When orthorhombic BaLaAuTeS2 in Cmcm, orthorhombic is calculated with r²SCAN+rVV10 (remark: elastically unstable), the calculated density is 6.18 g/cm3.
We ran r²SCAN on LaPtO3 in Pbcm and found that its n-type DOS effective mass is 5.6 m_e, its effective density of states in the conduction band at 300 K is 3.3e+20 cm⁻³, its E(next same-spin CB) − E(lowest CB) is 0.47 eV, its mh* is 5.5 m_e, its density-of-states mass md* for holes is 14 m_e and its hole effective density of states (Nv) at 300 K is 1.3e+21 cm⁻³.
When orthorhombic RbGdHgTe3 in Cmcm, orthorhombic is calculated with r²SCAN+rVV10 shifted to the HSE06 gap, the refractive index n along [100] at λ = 589 nm is 3.18, the refractive index at 589 nm for light polarized along b is 2.97 and the refractive index along the c axis at 589 nm is 3.34.
When monoclinic C15H15F3O in P21, monoclinic is calculated with r²SCAN+rVV10, the calculated lowest direct bandgap is 3.81 eV.
We ran HSE on rhombohedral NaAmS2 in R-3m, rhombohedral and found that its calculated lowest direct bandgap is 2.13 eV.
When tetragonal ScPd2Ag in P4/mmm, tetragonal is calculated with r²SCAN, the real permittivity ε′ at 633 nm is 7.7 and the absorptive part ε2 of the complex permittivity for 633 nm light is 32.
When La2YAgS5 in Cmc21 is calculated with r²SCAN, the calculated density is 5.08 g/cm3.
When trigonal Sr3CuFe2O9 in P-3m1, trigonal is calculated with r²SCAN+U, the free-carrier plasma energy without interband screening is 3.52 eV, the lowest bulk plasmon energy is 4.64 eV, the width of the transparency window above the plasmon is 0.00 eV, the total solar absorptance of an opaque surface is 60 %, the visible transmittance T_vis at a film thickness of 10 nm is 66 % and the spectral width of the indefinite-permittivity range is 0.00 eV.